Simulation summary

Task: estimate the PBE+D3(BJ) result for ordered HfS0.5Se1.5 [P3m1, No. 156] (remark: doubtful).
Answer: ε∞ (isotropic average) 12.05 and orientationally averaged refractive index in the long-wavelength limit 3.471